monoclinic HfO2 (P21/c), Nb on Hf's site next to interstitial H, charge +1, spin 1/2, about C1 symmetry, nucleus: Hf with 7 O at 2.04 to 2.24 Å, 3.38 Å from the atom with the most spin; DD-PBE0 on HSE06 geometries (remark: hardly checked against measurements for such a metal; the isotropic part lacks core polarization); ¹⁷⁷Hf isotropic hyperfine parameter a_iso 18.8 MHz; ¹⁷⁷Hf anisotropic hyperfine parameter b (A∥ = a + 2b) -0.46 MHz
Ti5Si3 (P63/mcm), Br trapped at a vacancy of Si, Br next to 9 Ti and 2 Si, including the vacancy's formation, Br taken from HBr with release of H2, removed Si referred to the pure element; RPBE on rescaled r²SCAN geometries (remark: not checked against measurements); heat of solution without zero-point correction 2.81 eV; E_sol incl. r2SCAN ZPE 2.82 eV
Hf(HN(CH3)2)(N(CH3)2)CpN adsorbed on Hf/N-terminated HfN(100); r²SCAN+rVV10//rev-vdW-DF2 (remark: the same calculation in rev-vdW-DF2 missed its lab check; some starts fell apart, so it may be short-lived); formation energy referenced to solid Hf and gas-phase CH4, NH3 and H2 4.64 eV
tetragonal (P42/nmc) Hf0.5Zr0.5O2 co-doped with Gd on 6.25% and Ti on 3.12% of the cation sites, with compensating vacancies on 1.56% of the O sites, zero external stress, random alloy modelled by one Zr15Hf14Gd2TiO63 SQS; GGA-PBEsol (remark: the same calculation in r2SCAN+rVV10 missed its lab check); mean static dielectric constant at fixed strain 42.5; smallest principal component of the clamped static dielectric tensor 23.2; intermediate principal static dielectric constant at constant strain 49.5; highest principal static relative permittivity at constant strain 54.7
amorphous 1:3:6 indium-gallium-zinc oxide, O atom (bonded to 1 Ga and 3 Zn; 2.70 Å from the defect) at an O vacancy holding one H (charge +1; as H on metal; the missing O was bonded to 1 Ga and 3 Zn; nearest metals Ga at 1.7 Å, Zn at 2.0 Å, Zn at 2.1 Å, Zn at 2.6 Å and Zn at 3.4 Å); r²SCAN (remark: such values missed their lab check; a learned potential made the glass; the sign means little, as η is near 1); C_Q (e²qQ/h) of ¹⁷O -2.29 MHz; η_Q 0.99
amorphous ternary oxide containing indium and gallium in a mole ratio of 3 to 1, O atom (bonded to 2 In and 1 Ga; 2.88 Å from the defect) at an O vacancy with one H 2.3 Å away (charge -1; as H on metal; the missing O was bonded to 3 In; the metals nearest to the vacant site are In at 1.3 Å, In at 2.0 Å, In at 2.5 Å, In at 3.7 Å and In at 3.8 Å); r²SCAN (remark: not checked against measurements; a learned potential made the glass; the structure isn't a minimum in HSE06; it may ionize in a larger cell; metals trap two of the electrons, and in HSE06 such forms are almost never as stable as charge +1; without the cell's charged background, about 0.2 eV higher per unit of positive charge; with the core hole its sign may differ); O 1s XPS binding energy shift (initial-state approximation) referenced to the mean of all O sites in the defect-free film -0.20 eV; initial-state chemical shift of the O 1s XPS binding energy from the same atom's defect-free value -0.03 eV
AlMe2(OiPr) adsorbed on hydroxylated wurtzite ZnO(0001), with 5.6 bridging OH per nm², adsorbed as the whole molecule, 0.92 per square nanometre; r²SCAN+rVV10 (remark: the slab has an unscreened polarization field; a bond of the surface opens); shortest C(adsorbate)-Zn(surface) bond length 2.32 angstrom; shortest O(adsorbate)-Zn(surface) bond length 2.09 angstrom; shortest Al(adsorbate)-O(surface) bond length 1.77 angstrom; largest Δd(Al-O) on adsorption 0.118 angstrom; largest Δd(Al-C) on adsorption 0.105 angstrom; largest Δd(C-O) on adsorption 0.026 angstrom
tetragonal Al2SbAs (P-4m2), Ta_Al, chemically ordered alloy; HSE; shortest Ta–As separation, defect charge +2 2.49 angstrom; Δr(Ta) from the lattice site, q = +2 0.11 angstrom; shortest Ta–As separation, defect charge +1 2.52 angstrom; Δr(Ta) from the lattice site, q = +1 0.18 angstrom; shortest Ta–As separation, defect charge 0 2.55 angstrom; Δr(Ta) from the lattice site, q = 0 0.13 angstrom
cubic intermetallic OsAl (Pm-3m), isolated 1.95 nm thick (100) slab, 13 atomic layers, Al-terminated on both sides, T = 300 K, transport along [010], projected onto atomic spheres; r²SCAN; fraction of the ballistic conductance carried by layer 7 from the top (Al) 0.5 %
amorphous HfO2/amorphous In2O3 heterostructure, O atom (bonded to 3 In at 2.02 to 2.05 Å; 3.1 Å from the defect's centre; 3.0 Å into the amorphous In2O3 from the interface) at an In vacancy with added 3 H (charge +2; 3.5 Å into the amorphous In2O3 from the interface) in a stack; r²SCAN ΔSCF on HSE06 geometries (remark: atoms' shifts narrowly missed their lab check; one small model of the interface; includes a wider rearrangement of the stack); ΔBE(O 1s) vs. the interior mean of defect-free amorphous In2O3 -0.44 eV
amorphous ternary oxide containing indium and gallium in a mole ratio of 1 to 5, O atom (bonded to 3 Ga; 3.40 Å from the defect) at interstitial H (charge -1; as H on metal; nearest metals Ga at 1.7 Å, In at 1.8 Å, Ga at 2.3 Å, In at 2.8 Å and Ga at 3.6 Å); LAK on r²SCAN geometries (remark: such values missed their lab check; a learned potential made the glass; usually not the lowest form at this charge); C_Q (e²qQ/h) of ¹⁷O 5.62 MHz
bare AlN(10-10), surface Al atom (bonded to 3 N, and to N of the adsorbate; level with the adsorbate-free surface's top heavy atom) beside intact adsorbed Hf(NEtMe)4, coverage 0.59 per nm²; r²SCAN ΔSCF on r²SCAN+rVV10 geometries (remark: its lab check passed, but had no case like this; partly dissociated, with a bond stretched by over 18%; its calibration, in a metal, may not carry over; at best metastable, as a reacted form is lower); Al 2p3/2 core ionization energy (relative to the vacuum level of the surface with no adsorbate, calibrated using one experimental peak) 78.04 eV
Ta at the symmetric Σ9 (114)[1-10] tilt GB in W (bcc), with 1.17 solute atoms per square nanometre; r²SCAN (remark: this method missed its lab check); most negative segregation energy among the sites, from the most stable site in bulk W (negative = attractive) -0.67 eV
cyclo[C(CH2)CHCHCHCH](ads) on Rh(100); r²SCAN+rVV10//rev-vdW-DF2 (remark: the same calculation in rev-vdW-DF2 missed its lab check); adsorption energy ΔE_ads (exothermic negative) -4.57 eV; formation energy relative to CH4(g) and H2(g) 4.26 eV
amorphous ternary oxide containing indium and zinc in a mole ratio of 2 to 1, O atom (bonded to 4 In; 3.13 Å from the defect) at an O vacancy (charge 0; the missing O was bonded to 3 In; nearest metals In at 1.3 Å, In at 1.7 Å, In at 3.4 Å, Zn at 3.5 Å and In at 3.5 Å); HSE06 on r²SCAN geometries (remark: such values missed their lab check; a learned potential made the glass; the structure isn't a minimum in HSE06; it may ionize in a larger cell; includes a lasting rearrangement of the glass); C_Q (e²qQ/h) of ¹⁷O 2.78 MHz
IGZO, O primary knock-on atom (PKA), Ga/Zn-ordered layered cell with b shortest and c longest, coordinated by 2 Ga and 2 Zn, 182-atom cell, 0 K, kick direction [0.54 1 0.46], 52° off the closest bond direction, missing the In atom 4.6 Å downrange by 1.1 Å; r²SCAN molecular dynamics (remark: may be off, as a trajectory didn't conserve energy well); largest single-atom E_kin excluding the struck atom, following a recoil of 14.3 eV 0.8 eV
gallium(III) nitride, Pt_Ga, charge +1, spin 1, about Cs symmetry, nucleus: Ga with 4 N at 1.93 to 1.96 Å, 3.18 Å from the atom with the most spin, mean of 2 alike; r²SCAN on HSE06 geometries (remark: the ground state is unsure; the isotropic part lacks core polarization; in a test radical the isotropic part was over 25% off the all-electron value); ⁶⁹Ga isotropic hyperfine coupling -4.71 MHz; b(⁶⁹Ga) (axial hf term, A∥ = a + 2b) -1.13 MHz
hydroxylated α-Al2O3(0001) with 5.1 μ1-OH and 5.1 μ-OH per nm², etch step *Al + *OH + HBr(g) → *Al-Br + H2O(g) (HBr turning OH into H2O), 1.37 nm² supercell; HSE06-D3(BJ)//r²SCAN+rVV10 (remark: not checked against measurements; a barrierless path may exist; a better way to the gas may need less; a higher saddle may lie on the way; other bonds change too; the saddle covers only a later part of the step); effective activation energy E_a,eff (largest rise from any state to any subsequent state, desorption included) 0.90 eV
gas-phase ligand-exchange TS for Sn(CH3)4 + AlCl3 → Sn(CH3)3Cl + Al(CH3)Cl2, singlet PES; ωB97X-D3(BJ); Al-C distance (forming bond) 2.01 angstrom; Mayer bond order (MBO) of the Al–C bond being formed 0.82
the reaction Ni(EtCp)2(g) + SiH4(g) → NiSi(s) + 2 cyclo[C(CHCH3)CHCHCHCH](g) + 3 H2(g); optB88-vdW//rev-vdW-DF2 (remark: this method missed its lab check, putting depositions too far uphill); ΔE_elec of reaction 0.34 eV; Gibbs free energy of reaction at 200 °C and 1 bar partial pressure of each gas -1.87 eV; Gibbs free energy of reaction at 300 °C and 1 bar partial pressure of each gas -2.25 eV; Gibbs free energy of reaction at 400 °C and 1 bar partial pressure of each gas -2.65 eV
amorphous ternary oxide containing indium and gallium in a mole ratio of 2 to 1, O atom (neighbours Ga at 1.93 Å (which has 5 O), In at 2.11 Å (6 O), In at 2.18 Å (5 O); 1.87 Å from the defect) at an O vacancy (charge +2; the missing O was bonded to 3 In and 1 Ga; nearest metals Ga at 2.1 Å, In at 2.2 Å, In at 2.6 Å, In at 2.6 Å and Ga at 3.3 Å), broadening width 1 eV, energies corrected to reproduce the experimental peak in ZnO; r²SCAN with half a core hole (remark: such values missed their lab check; a learned potential made the glass); O K-edge onset energy (σ = 0.25 Mb) 531.43 eV; spectral centroid E_c of the oxygen K-edge absorption in the range 528 to 548 eV 538.45 eV; O K-edge NEXAFS peak position (1st of 4) 534.5 eV; position of the 2nd of 4 oxygen K-edge absorption peaks 539.2 eV; hν at O K-edge XAS peak 3 of 4 541.5 eV; oxygen K-edge absorption peak energy (4th of 4 peaks) 545.5 eV
amorphous 5:1:6 indium-gallium-zinc oxide, Zn atom (neighbours O at 1.91, 1.95 and 2.04 Å; H at 1.60 Å; nearest metal In at 2.86 Å; 1.6 Å from the defect) at an O vacancy holding one H (charge -1; as H on metal; the missing O was bonded to 3 In and 1 Zn; nearest metals Zn at 1.7 Å, In at 1.9 Å, In at 2.7 Å, Zn at 3.1 Å and In at 3.2 Å); HSE06 ΔSCF on r²SCAN geometries (remark: not checked against measurements; a learned potential made the glass; metals trap two of the electrons, and in HSE06 such forms are almost never as stable as charge +1; without the cell's charged background, about 0.2 eV higher per unit of positive charge); XPS chemical shift ΔE_b of the Zn 2p level relative to its mean in the defect-free film 0.44 eV
amorphous ternary oxide containing gallium and zinc in a mole ratio of 2 to 1, Ga atom (bonded to 4 O; 3.55 Å from the defect) at an O vacancy (charge 0; the missing O was bonded to 2 Ga and 1 Zn; nearest metals Ga at 1.5 Å, Ga at 1.6 Å, Zn at 3.3 Å, Ga at 3.3 Å and Ga at 3.5 Å); r²SCAN (remark: such values missed their lab check; a learned potential made the glass); ⁷¹Ga C_Q -10.0 MHz; η_Q 0.76
Hhfac adsorbed on Ir(100), Hhfac: hexafluoroacetylacetone (enol); rev-vdW-DF2 (remark: this method missed its lab check); adsorption energy ΔE_ads (exothermic negative) -2.43 eV; formation energy referenced to gas-phase H2O, CH4, HF and H2 7.32 eV